Computed values

With rev-vdW-DF2, we obtain for NiAs-type TiAs in P63/mmc (+1.5% shear strain between [11-20] and [1-100]) a density of states within about 0.2 eV of the Fermi level of 0.826 states/eV per atom, a mean Fermi velocity of 2.900 10⁵ m/s, an energy relative to the unstrained cell of 0.646 meV/atom and a shear stress of 0.776 GPa.
With PBEsol, we obtain for Al4GeHfO10 in Amm2 (at 5 GPa) (remark: without LO-TO splitting) a highest zone-center phonon of 896 cm⁻¹.
With PBEsol, we obtain for BaHOBr in P63mc a formation energy of -2.1 eV per atom.
With HSE06+BSE, we obtain for BSeCl in Amm2 (+2% uniaxial strain along [010], other dimensions held) a binding energy of the lowest direct exciton of 1.064 eV and an energy of the lowest bright exciton of 1.901 eV.
Calculations on In3NaP2Te2 in P-4m2 with r2SCAN yield a density of 4.525 g/cm³, a mean distance to the nearest neighbour of 2.691 Å, a lattice constant a of 4.316 Å, a lattice constant c of 13.49 Å and a mean distance from the Na site to its 4 nearest neighbours of 3.042 Å.
With LDA, we obtain for Sn2La in P-3m1 a density of states within about 0.2 eV of the Fermi level of 0.699 states/eV per atom and a mean Fermi velocity of 5.344 10⁵ m/s.
With SevenNet-0 (machine-learned potential), we obtain for NbTaCN in P-6m2 a volume of 11 Å³ per atom.
With r2SCAN, we obtain for PdTiGe in P-62m ((0001) in-plane biaxial strain of +1.2%) a lowest optical phonon at the zone centre (negative if imaginary) of 78.78 cm⁻¹.
With r2SCAN, we obtain for AlRbGeBr6 in P312 (remark: doubtful: two programs disagree under PBEsol) a hole mass (harmonic mean over directions) of 3.606 m_e.
With r2SCAN, we obtain for MgP2O6 in C2/m a lowest optical phonon at the zone centre (negative if imaginary) of -311.6 cm⁻¹, a mean electronic relative permittivity of 2.658 and a long-wavelength refractive index (mean over directions) of 1.630. Experimentally, MgP2O6 (amorphous) has a refractive index of 1.4974 (at 546.06 nm, melt-quenched glass).
Calculations on TlSbF6 in C2/m with PBEsol (remark: without LO-TO splitting) yield a highest zone-center phonon of 614 cm⁻¹.
With PBEsol+DMFT, we obtain for Rh2LaB2O in I4/mmm a largest lasting moment of a d shell in the paramagnet of 0.029 μB, a largest instantaneous moment of a d shell of 1.242 μB and a mass enhancement of the quasiparticles of 1.025.
With LDA, we obtain for Cd5S2Te3 in I-4m2 a formation energy of -0.5 eV per atom.
Calculations on NbCoGa2 in P4/mmm with optB86b-vdW+SOC yield a calculated band gap of 0.0 eV.
With r2SCAN, we obtain for AlGaIn2P3Sb in Cm (remark: without LO-TO splitting) a highest zone-center phonon of 384 cm⁻¹.
With r2SCAN, we obtain for Ir2PdMg3 in Cmmm (remark: without LO-TO splitting) a highest zone-center phonon of 331 cm⁻¹.
Calculations on TaNb2V3Mn6 in Cmmm with MACE-MPA-0 (machine-learned potential) yield a volume of 13 Å³ per atom.
Calculations on Al4GaAs5 in I-4m2 with MACE-MPA-0 (machine-learned potential) (remark: without LO-TO splitting) yield a highest zone-center phonon of 350 cm⁻¹.
With LDA, we obtain for TiHfMg2N4 in P2/m (uniaxial strain ε = +1.5% along [001]) a calculated smallest direct gap of 0.579 eV.
With SevenNet-l3i5 (machine-learned potential), we obtain for MgBi2F8 in C2/m a volume of 15 Å³ per atom.
With SCAN, we obtain for In4N2PAs in Pm a density of states within about 0.2 eV of the Fermi level of 0.136 states/eV per atom.
Calculations on Zr2RuIn in P4/mmm (on the lattice of Zr2FeIn) with PBEsol (remark: doubtful) yield a mean Fermi velocity of 2.730 10⁵ m/s.
With HSE06, we obtain for Mo2ZrSiC4 in P3m1 (remark: without LO-TO splitting) a highest zone-center phonon of 775 cm⁻¹.
Calculations on Ti2W2C3 in C2/m with optB86b-vdW (remark: doubtful: it includes the strain energy of another functional's geometry) yield a formation energy of -0.6 eV per atom.
Calculations on Ag2Y2SeS3 in Cm with PBEsol yield an electron effective mass of 1.03 electron masses.
Calculations on LuNiF6 in R-3 with PBEsol yield a density of 5.161 g/cm³, a mean distance to the nearest neighbour of 1.896 Å, a lattice constant a of 5.302 Å, a lattice constant c of 13.78 Å and a mean distance from the Ni site to its 6 nearest neighbours of 1.864 Å.
With HSE06, we obtain for TlLiKSb in R3m (at the lattice parameters of RbLiTlSb) a calculated band gap of 0.7 eV.
Calculations on Ga4N3P in Cm with PBEsol yield a formation energy of -0.3 eV per atom.
With rev-vdW-DF2, we obtain for PbSn3S8 in R-3 (remark: doubtful: the gap is so narrow that the bands may be inverted) a hole mass (harmonic mean over directions) of 0.199 m_e.
Calculations on ZnW2O4 in Fd-3m (-2.25% biaxial strain in (111), no Poisson relaxation) with HISS yield a density of states within about 0.4 eV of the Fermi level of 0.255 states/eV per atom, an energy relative to the unstrained cell of 19.78 meV/atom and a mean in-plane stress, positive in tension of -13.68 GPa.
Calculations on Na2Ga2SeTe3 in C2 with PBEsol (remark: without LO-TO splitting) yield a highest zone-center phonon of 235 cm⁻¹.
With r2SCAN, we obtain for HfLi2Rb2Se4 in C222 a formation energy of -1.5 eV per atom.